formula & symmetry & theory & result \\
\hline
Ca$_2$BN & C2/m, monoclinic & r²SCAN+rVV10 & C46 2.1 GPa \\
SrCo$_2$(PO$_4$)$_2$ & P-1, triclinic & r²SCAN+U & C24 -2.5 GPa; C25 10.5 GPa; C26 5.9 GPa; C34 5.8 GPa; C35 12.0 GPa; C36 3.9 GPa \\